Calculated properties

| Crystal | System | Method | Remark | Formation energy in charge state +1 [eV] | Defect formation energy for q = -1, with only the hydride counted at q = -1 [eV] |
|---|---|---|---|---|---|
| H at an interstitial site in amorphous InGaZnO4 formed by cooling at 3 K/ps | mean over sites, Fermi level at the conduction band minimum, against ½H2 | r2SCAN | a learned potential made the glass; not checked against measurements | -0.86 | 1.32 |